Simulation summary

formula & symmetry & functional & result \\
\hline
tetragonal Rb$_{2}$Mg$_{2}$SbBi & P4mm, tetragonal & HSE06 & theoretical VBM–CBM gap 1.31 eV \\
hexagonal Nb$_{2}$Mo$_{3}$N$_{5}$ & P$\bar{6}$m2, hexagonal & PET-MAD-S 1.6 (machine-learned potential) & elastic stiffness constant C$_{44}$ 113.4 GPa; VRH Poisson's ratio 0.272; polycrystalline longitudinal elastic wave velocity v$_{l}$ 7.103 km s⁻¹; transverse sound velocity v$_{t}$ of the polycrystalline aggregate 3.973 km s⁻¹; Debye characteristic temperature from elastic data 602.9 K \\